Relaxed structures from a DFT study of Zr at the coincidence interface of Mo(110) with N-terminated TiN(111)

They can include metastable forms and reference structures, such as a clean host or a free molecule. Learned potentials proposed many of the starting structures, and made any amorphous part.

A periodic cell (Mo82N52Ti39Zr), relaxed in r2SCAN with the first 40 atoms held:
174
Lattice="7.2762 2.5725 0 -1.819 12.8626 0 -0.2757 -3.5504 21.373" pbc="T T T"
Ti 0.015 -1.74 17.378
Ti 2.944 -1.738 17.407
Ti 1.447 0.794 17.412
Ti 4.363 0.821 17.388
Ti 2.827 3.326 17.446
Ti 5.783 3.336 17.439
Ti 4.052 11.103 17.44
Ti -0.108 3.313 17.484
Ti 4.223 5.902 17.507
Ti -0.28 8.522 17.497
Ti 1.272 5.947 17.57
Ti 2.655 8.497 17.606
Ti 5.615 8.504 17.551
N -0.018 -0.075 18.58
N 2.939 -0.001 18.638
N 1.364 2.379 18.619
N 4.292 2.438 18.578
N 1.493 -2.5 18.743
N 5.896 0.07 18.739
N 2.763 4.922 18.721
N 5.657 4.893 18.734
N -0.099 4.889 18.769
N 4.308 7.502 18.804
N 2.532 10.395 18.79
N 5.403 10.395 18.83
N 1.118 7.726 18.938
Mo 1.327 3.854 20.045
Mo 0.167 -1.526 20.117
Mo 2.932 -1.48 20.129
Mo 4.039 3.883 20.07
Mo 5.771 6.43 20.092
Mo 2.882 6.502 20.074
Mo -0.609 1.146 20.228
Mo 2.06 1.147 20.243
Mo 4.737 1.131 20.185
Mo -0.511 8.806 20.2
Mo 3.935 11.397 20.162
Mo 0.17 6.25 20.304
Mo 4.79 8.903 20.287
Mo 2.164 9.014 20.381
Mo 1.478 3.442 1.004
Mo 4.19 3.446 1.028
Mo 6.916 3.442 1.043
Mo 6.009 6.037 0.963
Mo 0.543 6.058 0.997
Mo 3.265 6.058 0.965
Mo 2.382 8.62 1.014
Mo 5.093 8.641 1.01
Mo 2.352 0.89 1.073
Mo -0.365 8.594 1.095
Mo -1.275 11.186 1.113
Mo 1.46 11.167 1.122
Mo 4.19 11.161 1.102
Mo 3.28 13.773 1.142
Mo -0.34 4.753 3.244
Mo 2.375 4.757 3.244
Mo 0.53 2.189 3.265
Mo 3.256 2.184 3.288
Mo 5.992 2.189 3.287
Mo 5.085 4.758 3.257
Mo 1.492 7.318 3.274
Mo 4.217 7.32 3.25
Mo 0.563 9.882 3.312
Mo 3.298 9.883 3.296
Mo 6.031 9.879 3.28
Mo -0.373 12.465 3.298
Mo 2.361 12.464 3.316
Mo 5.1 12.457 3.329
Mo 2.362 0.898 5.492
Mo 1.468 3.477 5.478
Mo 4.196 3.477 5.47
Mo 6.917 3.474 5.476
Mo 0.575 6.035 5.489
Mo 3.303 6.04 5.493
Mo 6.028 6.041 5.49
Mo -0.339 8.602 5.522
Mo 2.398 8.591 5.493
Mo 5.126 8.606 5.486
Mo -1.281 11.172 5.49
Mo 1.46 11.164 5.497
Mo 4.201 11.158 5.509
Mo 3.274 13.735 5.513
Mo 1.398 -0.43 7.691
Mo 0.595 2.204 7.731
Mo 3.272 2.186 7.693
Mo 5.985 2.166 7.685
Mo -0.273 4.792 7.708
Mo 2.457 4.795 7.709
Mo 5.175 4.797 7.724
Mo -1.224 7.3 7.749
Mo 1.54 7.317 7.742
Mo 4.273 7.345 7.719
Mo 0.52 9.825 7.688
Mo 3.308 9.863 7.743
Mo 2.325 12.442 7.699
Mo 5.048 12.424 7.757
Mo 4.606 0.842 10.023
Mo -0.238 8.41 10.036
Mo 2.677 8.407 10.035
Mo 5.574 8.435 10.047
Mo 4.23 11.045 10.02
Mo -1.677 11.074 10.028
Zr 1.273 11.076 10.014
Mo 1.535 0.792 10.081
Mo -0.164 3.318 10.063
Mo 2.812 3.317 10.065
Mo 5.82 3.3 10.056
Mo 1.206 5.864 10.052
Mo 4.154 5.879 10.062
N 0.039 -0.03 11.299
N 3.035 -0.029 11.31
N 1.347 2.553 11.329
N 4.327 2.56 11.315
N 2.714 5.08 11.348
N 5.668 5.09 11.333
N 1.226 7.59 11.346
N -0.238 10.179 11.34
N 4.133 12.77 11.311
N -0.22 5.057 11.357
N 4.147 7.606 11.357
N 2.719 10.171 11.355
N 5.607 10.152 11.359
Ti 1.496 -0.921 12.534
Ti 2.88 1.655 12.51
Ti 5.834 1.663 12.52
Ti -0.077 1.687 12.566
Ti 1.313 4.232 12.602
Ti 4.251 4.246 12.587
Ti -0.205 6.767 12.628
Ti 2.721 6.779 12.619
Ti 5.648 6.789 12.612
Ti -1.704 9.346 12.551
Ti 1.219 9.338 12.582
Ti 4.132 9.351 12.593
Ti 2.628 11.929 12.565
N 0.051 -1.798 13.736
N 1.448 0.787 13.723
N 4.388 0.793 13.729
N 5.77 3.36 13.74
N -0.128 3.366 13.792
N 2.819 3.364 13.766
N 1.27 5.931 13.82
N 4.204 5.935 13.81
N -0.244 8.483 13.8
N 2.685 8.486 13.815
N 5.616 8.493 13.825
N 4.104 11.049 13.784
N 1.169 11.06 13.759
Ti 0 -0.077 14.979
Ti 2.944 -0.083 14.988
Ti 5.875 -0.094 15
Ti 1.375 2.481 14.985
Ti 4.329 2.496 14.984
Ti 2.757 5.062 15.043
Ti 5.702 5.056 15.01
Ti -0.287 10.198 15.022
Ti -0.172 5.044 15.076
Ti 1.234 7.625 15.101
Ti 4.164 7.629 15.09
Ti 2.646 10.192 15.057
Ti 5.584 10.199 15.077
N 1.48 -0.925 16.184
N 4.416 -0.926 16.216
N -0.069 1.632 16.211
N 2.877 1.641 16.184
N 5.818 1.646 16.176
N 4.265 4.203 16.241
N -1.742 9.356 16.25
N 1.319 4.205 16.288
N -0.212 6.77 16.341
N 2.721 6.776 16.347
N 5.659 6.77 16.31
N 1.199 9.346 16.304
N 4.12 9.341 16.338

A periodic cell (Mo82N52Ti39Zr), relaxed in r2SCAN with the first 40 atoms held:
174
Lattice="7.2762 2.5725 0 -1.819 12.8626 0 -0.2757 -3.5504 21.373" pbc="T T T"
Ti 0.015 -1.74 17.378
Ti 2.944 -1.738 17.407
Ti 1.447 0.794 17.412
Ti 4.363 0.821 17.388
Ti 2.827 3.326 17.446
Ti 5.783 3.336 17.439
Ti 4.052 11.103 17.44
Ti -0.108 3.313 17.484
Ti 4.223 5.902 17.507
Ti -0.28 8.522 17.497
Ti 1.272 5.947 17.57
Ti 2.655 8.497 17.606
Ti 5.615 8.504 17.551
N -0.018 -0.075 18.58
N 2.939 -0.001 18.638
N 1.364 2.379 18.619
N 4.292 2.438 18.578
N 1.493 -2.5 18.743
N 5.896 0.07 18.739
N 2.763 4.922 18.721
N 5.657 4.893 18.734
N -0.099 4.889 18.769
N 4.308 7.502 18.804
N 2.532 10.395 18.79
N 5.403 10.395 18.83
N 1.118 7.726 18.938
Mo 1.327 3.854 20.045
Mo 0.167 -1.526 20.117
Mo 2.932 -1.48 20.129
Mo 4.039 3.883 20.07
Mo 5.771 6.43 20.092
Mo 2.882 6.502 20.074
Mo -0.609 1.146 20.228
Mo 2.06 1.147 20.243
Mo 4.737 1.131 20.185
Mo -0.511 8.806 20.2
Mo 3.935 11.397 20.162
Mo 0.17 6.25 20.304
Mo 4.79 8.903 20.287
Mo 2.164 9.014 20.381
Mo 1.473 3.444 1.003
Mo 4.186 3.446 1.029
Mo 6.91 3.443 1.043
Mo 6.005 6.037 0.962
Mo 0.536 6.061 0.999
Mo 3.259 6.059 0.963
Mo 2.376 8.622 1.013
Mo 5.086 8.642 1.009
Mo 2.344 0.891 1.073
Mo -0.372 8.595 1.096
Mo -1.282 11.188 1.113
Mo 1.453 11.167 1.122
Mo 4.184 11.162 1.102
Mo 3.273 13.773 1.143
Mo -0.352 4.754 3.246
Mo 2.365 4.756 3.24
Mo 4.206 7.321 3.246
Mo 0.519 2.187 3.267
Mo 3.241 2.186 3.283
Mo 5.98 2.188 3.291
Mo 5.078 4.756 3.255
Mo 1.483 7.317 3.268
Mo 0.55 9.884 3.314
Mo 3.286 9.885 3.303
Mo 6.021 9.885 3.286
Mo -0.383 12.466 3.302
Mo 2.349 12.47 3.31
Mo 5.088 12.46 3.325
Mo 2.35 0.889 5.5
Mo 1.458 3.474 5.476
Mo 4.182 3.477 5.469
Mo 6.905 3.469 5.485
Mo 0.569 6.029 5.477
Mo 3.297 6.04 5.482
Mo 6.015 6.042 5.489
Mo -0.361 8.598 5.498
Mo 2.383 8.595 5.492
Mo 5.114 8.611 5.501
Mo -1.299 11.17 5.5
Mo 1.434 11.159 5.523
Mo 4.168 11.175 5.504
Mo 3.252 13.741 5.495
Mo 1.376 -0.424 7.72
Mo 0.572 2.203 7.725
Mo 3.257 2.176 7.696
Mo 5.945 2.155 7.691
Mo -0.285 4.783 7.71
Mo 2.44 4.798 7.705
Mo 5.151 4.787 7.725
Mo -1.252 7.293 7.686
Mo 1.526 7.326 7.704
Mo 4.249 7.34 7.718
Mo 0.54 9.883 7.71
Mo 2.301 12.437 7.736
Mo 5.04 12.425 7.738
Mo 3.285 9.866 7.758
Mo 4.561 0.78 10.034
Mo 5.554 8.391 10.039
Zr -0.234 8.474 10.037
Mo 2.71 8.452 10.047
Mo -1.642 11.104 10.026
Mo 1.337 11.114 10.011
Mo 4.123 11.052 10.02
Mo 1.571 0.765 10.07
Mo -0.162 3.307 10.063
Mo 2.82 3.304 10.058
Mo 5.84 3.303 10.06
Mo 1.24 5.823 10.059
Mo 4.177 5.872 10.067
N 0.06 -0.024 11.304
N 3.035 -0.04 11.298
N 1.358 2.539 11.322
N 4.345 2.541 11.298
N -0.218 5.046 11.348
N 5.678 5.085 11.34
N -0.204 10.238 11.337
N 2.687 10.175 11.337
N 4.146 12.79 11.305
N 2.74 5.063 11.352
N 1.249 7.586 11.38
N 4.143 7.596 11.369
N 5.568 10.159 11.37
Ti 1.514 -0.933 12.509
Ti 2.89 1.679 12.543
Ti 5.843 1.669 12.527
Ti 2.627 11.925 12.54
Ti -0.064 1.684 12.569
Ti 1.312 4.228 12.595
Ti 4.258 4.245 12.582
Ti -0.208 6.77 12.608
Ti 2.703 6.79 12.603
Ti 5.65 6.785 12.617
Ti -1.727 9.348 12.583
Ti 1.213 9.337 12.603
Ti 4.152 9.347 12.598
N 0.061 -1.788 13.737
N 1.452 0.791 13.729
N 4.396 0.786 13.724
N 5.774 3.36 13.741
N -0.123 3.365 13.794
N 2.822 3.363 13.764
N 1.271 5.929 13.817
N 4.21 5.932 13.812
N -0.243 8.482 13.804
N 2.681 8.48 13.82
N 5.609 8.495 13.821
N 1.173 11.067 13.76
N 4.1 11.053 13.782
Ti 0.004 -0.076 14.977
Ti 2.946 -0.083 14.987
Ti 5.875 -0.091 15.001
Ti 1.378 2.487 14.993
Ti 4.331 2.496 14.985
Ti 2.765 5.048 15.035
Ti 5.715 5.046 15.014
Ti -0.285 10.203 15.026
Ti -0.176 5.049 15.07
Ti 1.234 7.625 15.107
Ti 4.161 7.628 15.096
Ti 2.651 10.195 15.051
Ti 5.587 10.201 15.077
N 1.482 -0.923 16.186
N 4.417 -0.925 16.215
N -0.064 1.631 16.214
N 2.879 1.641 16.184
N 5.82 1.646 16.177
N 4.268 4.203 16.242
N -1.743 9.358 16.25
N 1.317 4.209 16.287
N -0.213 6.768 16.343
N 2.72 6.771 16.344
N 5.659 6.769 16.309
N 1.202 9.348 16.302
N 4.122 9.341 16.338

A periodic cell (Mo82N52Ti39Zr), relaxed in r2SCAN with the first 40 atoms held:
174
Lattice="7.2762 2.5725 0 -1.819 12.8626 0 -0.2757 -3.5504 21.373" pbc="T T T"
Ti 0.015 -1.74 17.378
Ti 2.944 -1.738 17.407
Ti 1.447 0.794 17.412
Ti 4.363 0.821 17.388
Ti 2.827 3.326 17.446
Ti 5.783 3.336 17.439
Ti 4.052 11.103 17.44
Ti -0.108 3.313 17.484
Ti 4.223 5.902 17.507
Ti -0.28 8.522 17.497
Ti 1.272 5.947 17.57
Ti 2.655 8.497 17.606
Ti 5.615 8.504 17.551
N -0.018 -0.075 18.58
N 2.939 -0.001 18.638
N 1.364 2.379 18.619
N 4.292 2.438 18.578
N 1.493 -2.5 18.743
N 5.896 0.07 18.739
N 2.763 4.922 18.721
N 5.657 4.893 18.734
N -0.099 4.889 18.769
N 4.308 7.502 18.804
N 2.532 10.395 18.79
N 5.403 10.395 18.83
N 1.118 7.726 18.938
Mo 1.327 3.854 20.045
Mo 0.167 -1.526 20.117
Mo 2.932 -1.48 20.129
Mo 4.039 3.883 20.07
Mo 5.771 6.43 20.092
Mo 2.882 6.502 20.074
Mo -0.609 1.146 20.228
Mo 2.06 1.147 20.243
Mo 4.737 1.131 20.185
Mo -0.511 8.806 20.2
Mo 3.935 11.397 20.162
Mo 0.17 6.25 20.304
Mo 4.79 8.903 20.287
Mo 2.164 9.014 20.381
Mo 1.467 3.442 1.004
Mo 4.181 3.447 1.038
Mo 6.906 3.444 1.044
Mo 5.999 6.038 0.965
Mo 0.532 6.059 1.004
Mo 3.254 6.061 0.96
Mo 2.371 8.622 1.015
Mo 5.081 8.643 1.007
Mo 2.344 0.889 1.074
Mo -0.376 8.594 1.096
Mo -1.286 11.188 1.117
Mo 1.449 11.165 1.121
Mo 4.179 11.162 1.106
Mo 3.269 13.772 1.139
Mo -0.371 4.756 3.239
Mo 0.509 2.185 3.261
Mo 3.24 2.179 3.28
Mo 5.979 2.186 3.301
Mo 2.346 4.753 3.252
Mo 5.058 4.761 3.252
Mo 1.469 7.317 3.272
Mo 4.191 7.322 3.25
Mo 0.542 9.881 3.313
Mo 3.277 9.883 3.297
Mo 6.009 9.883 3.288
Mo -0.385 12.46 3.296
Mo 2.344 12.463 3.316
Mo 5.082 12.457 3.326
Mo 1.46 3.497 5.447
Mo 2.346 0.882 5.5
Mo 6.877 3.448 5.454
Mo 4.172 3.478 5.468
Mo 0.539 6.042 5.492
Mo 3.269 6.053 5.488
Mo 5.996 6.051 5.485
Mo -0.376 8.596 5.515
Mo 2.357 8.603 5.504
Mo 5.083 8.611 5.489
Mo -1.296 11.156 5.503
Mo 1.438 11.156 5.504
Mo 4.164 11.164 5.517
Mo 3.252 13.725 5.499
Mo 1.409 -0.497 7.715
Mo 5.939 2.133 7.69
Mo 3.333 2.168 7.705
Mo -0.341 4.849 7.72
Mo 2.421 4.814 7.71
Mo 5.043 4.793 7.732
Mo 1.497 7.346 7.745
Mo 4.228 7.365 7.725
Zr 0.565 2.19 7.76
Mo -1.251 7.317 7.757
Mo 0.501 9.859 7.77
Mo 3.267 9.87 7.764
Mo 2.286 12.413 7.752
Mo 5.021 12.416 7.765
Mo 2.681 8.446 10.049
Mo -0.209 8.454 10.048
Mo 1.303 11.044 10.029
Mo 4.184 11.032 10.032
Mo -1.597 11.066 10.024
Mo 1.602 0.74 10.092
Mo 4.566 0.775 10.06
Mo 2.816 3.303 10.06
Mo 5.827 3.285 10.066
Mo 1.236 5.877 10.069
Mo 4.177 5.877 10.077
Mo 5.569 8.447 10.06
Mo -0.156 3.381 10.152
N 3.051 -0.075 11.302
N 0.061 -0.04 11.289
N 1.368 2.527 11.342
N 4.335 2.541 11.309
N 5.672 5.075 11.339
N -0.197 10.196 11.316
N 2.709 10.177 11.334
N 5.608 10.176 11.347
N 4.169 12.774 11.3
N -0.212 5.102 11.372
N 2.734 5.074 11.352
N 1.233 7.606 11.356
N 4.139 7.618 11.361
Ti 1.516 -0.924 12.522
Ti 2.898 1.676 12.541
Ti 5.853 1.653 12.516
Ti 2.641 11.921 12.539
Ti -0.065 1.674 12.558
Ti 1.323 4.231 12.602
Ti 4.261 4.244 12.584
Ti -0.198 6.772 12.631
Ti 2.723 6.784 12.617
Ti 5.653 6.782 12.609
Ti -1.7 9.34 12.568
Ti 1.227 9.341 12.595
Ti 4.153 9.342 12.609
N 0.065 -1.795 13.736
N 1.454 0.782 13.724
N 4.4 0.783 13.723
N 5.778 3.355 13.738
N -0.121 3.362 13.788
N 2.826 3.359 13.767
N 1.275 5.931 13.822
N 4.21 5.935 13.81
N -0.234 8.485 13.801
N 2.69 8.487 13.818
N 5.616 8.493 13.823
N 1.18 11.062 13.756
N 4.112 11.056 13.779
Ti 0.006 -0.08 14.979
Ti 2.95 -0.089 14.987
Ti 5.877 -0.091 14.999
Ti 1.379 2.478 14.989
Ti 4.338 2.493 14.987
Ti 2.764 5.053 15.04
Ti 5.711 5.052 15.011
Ti -0.283 10.198 15.025
Ti -0.173 5.051 15.073
Ti 1.239 7.629 15.103
Ti 4.165 7.632 15.096
Ti 2.655 10.194 15.056
Ti 5.59 10.204 15.079
N 1.484 -0.925 16.186
N 4.42 -0.925 16.216
N -0.066 1.63 16.211
N 2.881 1.638 16.183
N 5.822 1.645 16.177
N 4.268 4.202 16.241
N 1.318 4.205 16.285
N -0.209 6.771 16.343
N 2.721 6.772 16.345
N 5.66 6.77 16.31
N 1.203 9.349 16.303
N 4.125 9.342 16.338
N -1.74 9.359 16.251

A slab (Mo83N52Ti39Zr), relaxed in r2SCAN with the first 40 atoms held:
175
Lattice="7.2762 2.5725 0 -1.819 12.8626 0 0 0 32.88" pbc="T T F"
Ti 1.447 0.794 12.41
Ti 2.827 3.326 12.444
Ti 5.783 3.336 12.438
Ti 1.125 11.125 12.406
Ti 4.052 11.103 12.439
Ti 2.544 13.684 12.387
Ti 5.472 13.695 12.376
Ti -0.108 3.313 12.483
Ti 4.223 5.902 12.506
Ti -0.28 8.522 12.495
Ti 5.615 8.504 12.55
Ti 1.272 5.947 12.568
Ti 2.655 8.497 12.605
N 1.364 2.379 13.618
N 4.292 2.438 13.577
N 1.12 12.862 13.637
N 5.439 15.36 13.578
N 2.763 4.922 13.72
N 5.657 4.893 13.733
N -0.326 10.363 13.742
N 4.077 12.933 13.737
N -0.099 4.889 13.768
N 4.308 7.502 13.803
N 2.532 10.395 13.789
N 5.403 10.395 13.829
N 1.118 7.726 13.937
Mo 1.327 3.854 15.044
Mo 4.039 3.883 15.068
Mo 5.771 6.43 15.09
Mo 2.882 6.502 15.072
Mo 1.113 11.383 15.127
Mo 5.624 13.909 15.115
Mo 2.06 1.147 15.241
Mo 6.667 3.719 15.226
Mo -0.511 8.806 15.199
Mo 3.935 11.397 15.161
Mo 2.918 13.994 15.183
Mo 0.17 6.25 15.302
Mo 4.79 8.903 15.285
Mo 2.164 9.014 15.379
Zr 5.625 8.506 5.339
N 1.363 2.54 6.506
N 4.311 2.511 6.495
N -0.258 5.139 6.479
N 2.754 5.108 6.54
N 4.255 7.689 6.491
N 5.594 10.096 6.489
N -0.305 10.171 6.518
N 1.099 12.774 6.493
N 4.054 12.754 6.506
N 5.432 15.361 6.489
N 5.704 5.131 6.581
N 1.231 7.609 6.626
N 2.679 10.168 6.595
Ti -0.087 1.608 7.318
Ti 2.842 1.619 7.292
Ti 4.237 4.182 7.334
Ti -0.383 11.913 7.298
Ti 2.552 11.931 7.33
Ti 3.959 14.486 7.296
Ti 1.328 4.188 7.353
Ti 2.715 6.767 7.411
Ti 1.157 9.364 7.386
Ti 5.496 11.941 7.352
Ti 5.665 6.675 7.612
Ti 4.027 9.403 7.624
Ti -0.132 6.827 7.666
N 1.423 0.795 8.77
N -0.11 3.388 8.836
N 2.812 3.386 8.795
N 5.763 3.365 8.793
N 1.157 11.05 8.822
N 4.112 11.051 8.841
N 2.55 13.637 8.77
N 5.496 13.619 8.776
N 1.293 5.936 8.862
N 4.212 5.952 8.863
N -0.245 8.488 8.86
N 2.709 8.485 8.895
N 5.635 8.5 8.943
Ti 1.359 2.479 9.964
Ti 4.313 2.482 9.961
Ti 5.71 5.027 10.03
Ti 2.77 5.077 10.027
Ti -0.305 10.194 10.002
Ti 1.098 12.777 9.965
Ti 4.027 12.762 9.977
Ti 5.436 15.335 9.956
Ti -0.162 5.079 10.129
Ti 1.28 7.653 10.14
Ti 2.629 10.213 10.071
Ti 5.597 10.195 10.129
Ti 4.197 7.655 10.152
N -0.062 1.622 11.2
N 2.87 1.638 11.168
N 4.266 4.195 11.232
N -0.348 11.933 11.174
N 2.583 11.944 11.214
N 3.988 14.503 11.164
N 1.336 4.199 11.278
N 5.678 6.764 11.316
N 1.19 9.367 11.313
N 5.525 11.944 11.251
N -0.198 6.787 11.355
N 2.735 6.772 11.352
N 4.113 9.359 11.351
Mo 2.98 2.504 17.337
Mo 5.727 2.486 17.34
Mo 0.257 2.509 17.374
Mo 2.098 5.072 17.388
Mo 4.806 5.089 17.384
Mo -0.624 12.754 17.374
Mo 2.093 12.761 17.407
Mo 4.815 12.76 17.418
Mo -0.647 5.046 17.469
Mo 1.175 7.62 17.495
Mo 3.906 7.617 17.484
Mo 0.254 10.205 17.454
Mo 2.999 10.227 17.521
Mo 5.718 10.213 17.494
Mo 2.081 1.203 19.627
Mo 1.198 3.767 19.638
Mo 3.921 3.771 19.626
Mo 6.64 3.774 19.619
Mo 2.975 14.066 19.646
Mo 0.273 6.333 19.683
Mo 3.006 6.337 19.664
Mo 5.737 6.333 19.655
Mo -0.661 8.912 19.679
Mo 2.076 8.917 19.696
Mo 4.815 8.907 19.698
Mo -1.582 11.498 19.653
Mo 1.143 11.496 19.663
Mo 3.88 11.499 19.68
Mo 0.257 2.479 21.862
Mo 2.98 2.483 21.877
Mo 5.706 2.477 21.883
Mo -0.64 5.05 21.891
Mo 2.089 5.041 21.888
Mo 4.81 5.05 21.866
Mo 1.178 7.624 21.896
Mo 3.906 7.623 21.898
Mo 0.263 10.213 21.884
Mo 2.992 10.203 21.889
Mo 5.72 10.211 21.903
Mo -0.656 12.782 21.866
Mo 2.082 12.799 21.883
Mo 4.812 12.786 21.887
Mo 2.101 1.182 24.102
Mo 1.188 3.771 24.111
Mo 3.934 3.756 24.127
Mo 6.636 3.784 24.051
Mo 0.264 6.339 24.139
Mo 2.998 6.339 24.14
Mo -0.666 8.91 24.117
Mo 4.803 8.909 24.145
Mo -1.581 11.519 24.124
Mo 1.155 11.479 24.062
Mo 3.862 11.504 24.134
Mo 2.989 14.063 24.148
Mo 5.74 6.339 24.15
Mo 2.061 8.914 24.156
Mo 0.351 2.424 26.23
Mo 3.059 2.562 26.187
Mo 4.872 5.045 26.212
Mo 2.107 5.056 26.235
Mo 0.162 10.244 26.238
Mo 2.924 10.21 26.216
Mo 5.689 10.193 26.238
Mo 4.735 12.673 26.203
Mo -0.638 5.042 26.261
Mo 1.165 7.635 26.259
Mo 3.903 7.624 26.259
Mo 0.584 12.745 26.401
Mo 5.349 15.368 26.408

A slab (Mo82N52Ti39Zr), relaxed in r2SCAN with the first 40 atoms held:
174
Lattice="7.2762 2.5725 0 -1.819 12.8626 0 0 0 32.88" pbc="T T F"
Ti 1.447 0.794 12.41
Ti 2.827 3.326 12.444
Ti 5.783 3.336 12.438
Ti 1.125 11.125 12.406
Ti 4.052 11.103 12.439
Ti 2.544 13.684 12.387
Ti 5.472 13.695 12.376
Ti -0.108 3.313 12.483
Ti 4.223 5.902 12.506
Ti -0.28 8.522 12.495
Ti 5.615 8.504 12.55
Ti 1.272 5.947 12.568
Ti 2.655 8.497 12.605
N 1.364 2.379 13.618
N 4.292 2.438 13.577
N 1.12 12.862 13.637
N 5.439 15.36 13.578
N 2.763 4.922 13.72
N 5.657 4.893 13.733
N -0.326 10.363 13.742
N 4.077 12.933 13.737
N -0.099 4.889 13.768
N 4.308 7.502 13.803
N 2.532 10.395 13.789
N 5.403 10.395 13.829
N 1.118 7.726 13.937
Mo 1.327 3.854 15.044
Mo 4.039 3.883 15.068
Mo 5.771 6.43 15.09
Mo 2.882 6.502 15.072
Mo 1.113 11.383 15.127
Mo 5.624 13.909 15.115
Mo 2.06 1.147 15.241
Mo 6.667 3.719 15.226
Mo -0.511 8.806 15.199
Mo 3.935 11.397 15.161
Mo 2.918 13.994 15.183
Mo 0.17 6.25 15.302
Mo 4.79 8.903 15.285
Mo 2.164 9.014 15.379
N 1.363 2.516 6.519
N 4.303 2.508 6.507
N 5.698 5.094 6.538
N -0.302 10.194 6.533
N 1.09 12.778 6.503
N 4.032 12.771 6.515
N 5.425 15.36 6.5
N -0.176 5.085 6.577
N 2.76 5.092 6.558
N 1.231 7.635 6.587
N 4.165 7.645 6.587
N 2.636 10.193 6.555
N 5.572 10.198 6.574
Ti -0.104 1.63 7.283
Ti 2.834 1.625 7.273
Ti 1.299 4.21 7.331
Ti 4.235 4.208 7.304
Ti -0.384 11.911 7.28
Ti 2.557 11.912 7.297
Ti 5.499 11.915 7.321
Ti 3.953 14.485 7.274
Ti -0.235 6.782 7.385
Ti 2.702 6.784 7.379
Ti 5.639 6.787 7.36
Ti 1.163 9.346 7.35
Ti 4.104 9.349 7.372
N 1.432 0.797 8.807
N 2.82 3.378 8.849
N 5.766 3.375 8.823
N 1.159 11.055 8.845
N 2.554 13.647 8.806
N 5.497 13.635 8.82
N -0.118 3.372 8.877
N 1.287 5.933 8.917
N 4.218 5.938 8.902
N -0.246 8.485 8.899
N 2.691 8.492 8.92
N 5.625 8.498 8.921
N 4.093 11.053 8.873
Ti 1.372 2.463 9.946
Ti 5.439 15.339 9.95
Ti 4.321 2.474 9.951
Ti 5.705 5.049 9.968
Ti 2.761 5.055 10.001
Ti -0.304 10.202 9.984
Ti 2.642 10.196 10.018
Ti 5.591 10.205 10.049
Ti 1.105 12.768 9.954
Ti 4.034 12.773 9.964
Ti -0.167 5.067 10.06
Ti 1.248 7.635 10.095
Ti 4.177 7.643 10.088
N -0.066 1.634 11.197
N 2.874 1.64 11.173
N 4.272 4.204 11.226
N -0.345 11.934 11.176
N 2.589 11.936 11.207
N 5.526 11.935 11.243
N 3.993 14.505 11.169
N 1.329 4.204 11.273
N -0.211 6.778 11.333
N 2.729 6.773 11.337
N 5.67 6.769 11.3
N 1.194 9.359 11.295
N 4.12 9.353 11.329
Mo 2.983 2.513 17.337
Mo 5.731 2.493 17.335
Mo 0.262 2.519 17.369
Mo 2.1 5.082 17.387
Mo 4.808 5.1 17.384
Mo -0.621 12.759 17.374
Mo 2.096 12.764 17.405
Mo 4.819 12.763 17.418
Mo -0.646 5.057 17.475
Mo 1.179 7.629 17.501
Mo 3.911 7.625 17.481
Mo 0.256 10.208 17.451
Mo 3.003 10.23 17.522
Mo 5.722 10.217 17.493
Mo 2.089 1.219 19.617
Mo 1.204 3.784 19.639
Mo 3.925 3.789 19.616
Mo 6.645 3.79 19.613
Mo -1.573 11.502 19.649
Mo 2.984 14.075 19.636
Mo 0.279 6.348 19.688
Mo 3.009 6.353 19.674
Mo 5.744 6.352 19.654
Mo -0.652 8.923 19.688
Mo 2.083 8.924 19.698
Mo 4.821 8.924 19.713
Mo 1.154 11.502 19.667
Mo 3.892 11.503 19.68
Mo 5.721 2.507 21.845
Mo -0.654 12.793 21.844
Mo 0.272 2.509 21.851
Mo 3 2.505 21.854
Mo -0.621 5.069 21.91
Mo 2.107 5.071 21.886
Mo 4.821 5.081 21.859
Mo 3.921 7.643 21.911
Mo 1.183 7.652 21.924
Mo 0.271 10.215 21.892
Mo 3.005 10.224 21.913
Mo 5.732 10.224 21.921
Mo 2.078 12.802 21.854
Mo 4.817 12.797 21.88
Mo 6.668 3.808 24.017
Mo 2.114 1.212 24.056
Mo 1.245 3.78 24.142
Mo 3.96 3.792 24.086
Mo -1.599 11.519 24.082
Mo 1.138 11.514 24.075
Mo 3.848 11.506 24.128
Mo 3.002 14.087 24.108
Mo 0.289 6.362 24.163
Mo 3.023 6.36 24.158
Mo 5.777 6.356 24.16
Mo 2.077 8.923 24.169
Mo 4.825 8.926 24.168
Mo -0.694 8.966 24.201
Mo 0.517 2.433 26.198
Mo 4.869 5.014 26.196
Mo 2.125 5.055 26.242
Mo 2.967 10.234 26.213
Mo 0.222 10.337 26.19
Mo 3.602 2.389 26.273
Mo 6.959 2.617 26.268
Mo -0.615 5.065 26.268
Mo 3.927 7.606 26.278
Mo 1.194 7.653 26.271
Mo 5.735 10.174 26.266
Mo 1.038 12.971 26.321
Zr 4.348 12.896 26.562
